{"formula": "PtTi3O", "sg": "Pm-3m", "xc": "SevenNet-0 (machine-learned potential)", "formation energy [eV atom⁻¹]": -1.30}
{"formula": "Cr3PtAu4", "sg": "P2/m", "xc": "DFT-PBEsol", "formation energy [eV atom⁻¹]": 0.11}
{"formula": "IrCo3Ge4", "sg": "C2/m", "xc": "DFT-HSE06", "formation energy [eV atom⁻¹]": -0.03}
{"formula": "Sc3Fe2Ru6Ni", "sg": "R-3m", "xc": "PET-OMat-S (machine-learned potential)", "formation energy [eV atom⁻¹]": -0.16}
{"formula": "Mg2ZnO3", "sg": "P21/m", "xc": "LAK", "remark": "doubtful: it includes the strain energy of another functional's geometry", "formation energy [eV atom⁻¹]": -2.56}
{"formula": "Al2Cu4MnMg", "sg": "P4/mmm", "xc": "PET-OMat-S (machine-learned potential)", "remark": "not the ground state", "formation energy [eV atom⁻¹]": -0.16}
{"formula": "Cd3BaO4", "sg": "Cmmm", "xc": "mBEEF", "formation energy [eV atom⁻¹]": -1.50}
{"formula": "Mo2HfSe8", "sg": "P-3m1", "xc": "r²SCAN+D3(BJ)", "formation energy [eV atom⁻¹]": -0.35}
{"formula": "WSi2", "sg": "Cmcm", "expt.": "WSi2 (I4/mmm): formation enthalpy = -94.1 kJ/mol (298 K)", "xc": "OFR2", "remark": "doubtful: it includes the strain energy of another functional's geometry", "formation energy [eV atom⁻¹]": -0.02}
{"formula": "CdMg3CsSb3", "sg": "Pmm2", "xc": "MACE-MPA-0 (machine-learned potential)", "formation energy [eV atom⁻¹]": -0.42}
{"formula": "Ga4NiMn", "sg": "P4/mmm", "xc": "PET-OMat-S (machine-learned potential)", "formation energy [eV atom⁻¹]": -0.21}
{"formula": "CdZnSb8", "sg": "P-1", "xc": "PET-MAD-S 1.6 (machine-learned potential)", "formation energy [eV atom⁻¹]": 0.04}
{"formula": "C26H16Te2", "sg": "P2_1/c", "xc": "vdW-DF2", "remark": "doubtful: it includes the strain energy of another functional's geometry", "formation energy [eV atom⁻¹]": 0.03}
{"formula": "Pb2KRbSb2", "sg": "P3m1", "xc": "DFT-PBEsol", "formation energy [eV atom⁻¹]": -0.28}
{"formula": "3R-ScAgO2", "xc": "SevenNet-l3i5 (machine-learned potential)", "formation energy [eV atom⁻¹]": -2.28}
{"formula": "V4CrTe4", "sg": "I4/m", "xc": "PET-OMat-S (machine-learned potential)", "formation energy [eV atom⁻¹]": -0.27}
{"formula": "DyCu2Sn2", "sg": "I4/mmm", "xc": "PET-OMat-S (machine-learned potential)", "formation energy [eV atom⁻¹]": -0.32}
{"formula": "Al3B4Sb5As2", "sg": "Imm2", "xc": "PET-OMAD-S (machine-learned potential)", "formation energy [eV atom⁻¹]": 0.24}
{"formula": "RuPd3Ge2Si2", "sg": "P4mm", "xc": "PET-OMat-S (machine-learned potential)", "formation energy [eV atom⁻¹]": -0.41}
{"formula": "BiSn2Sr2", "sg": "Cmmm", "xc": "mBEEF", "remark": "doubtful: it includes the strain energy of another functional's geometry", "formation energy [eV atom⁻¹]": -0.65}
{"formula": "CuFeNb3", "sg": "Fmmm", "xc": "DFT-r2SCAN", "formation energy [eV atom⁻¹]": 0.24}
{"formula": "Zn3CuBa", "sg": "Pm-3m", "xc": "DFT-HSE06", "formation energy [eV atom⁻¹]": -0.08}
{"formula": "SnAg2SSe2", "sg": "Cmc2_1", "xc": "DFT-HSE06", "formation energy [eV atom⁻¹]": -0.32}
{"formula": "Cd2Fe3Ti", "sg": "P4/mmm", "xc": "BLYP", "remark": "doubtful: it includes the strain energy of another functional's geometry", "formation energy [eV atom⁻¹]": 0.23}
{"formula": "Pd6AlHf", "sg": "P4/mmm", "xc": "DFT-HSE06", "remark": "doubtful: it includes the strain energy of another functional's geometry", "formation energy [eV atom⁻¹]": -0.92}
{"formula": "Ga2WOF5", "sg": "I4mm", "xc": "DFT-r2SCAN", "formation energy [eV atom⁻¹]": -2.05}
{"formula": "C10F4N4S4", "sg": "P21/c", "xc": "SCAN+rVV10", "remark": "doubtful: it includes the strain energy of another functional's geometry", "formation energy [eV atom⁻¹]": -0.22}
{"formula": "Lu3Si7", "sg": "Cmmm", "xc": "DFT-r2SCAN", "formation energy [eV atom⁻¹]": -0.38}
{"formula": "AgPdZrMg", "sg": "F-43m", "xc": "WC", "formation energy [eV atom⁻¹]": -0.43}
{"formula": "Tl4Ag4S6TeSe", "sg": "P1", "xc": "optB88-vdW", "remark": "doubtful: it includes the strain energy of another functional's geometry", "formation energy [eV atom⁻¹]": -0.22}
{"formula": "BiScNa2Se2S2", "sg": "P2/m", "xc": "MS2", "remark": "doubtful: it includes the strain energy of another functional's geometry", "formation energy [eV atom⁻¹]": -1.29}
{"formula": "Tl2Co2Ir2ZrHf", "sg": "P-4m2", "xc": "DFT-r2SCAN", "formation energy [eV atom⁻¹]": -0.24}